Simulation summary

Crystal & Space group & Functional & ΔE$_{Stokes}$(Ce³⁺) [eV] \\
\hline
cesium gadolinium iodide (CsGdI$_{4}$) & Pbcm & PBEsol ΔSCF & 0.21 \\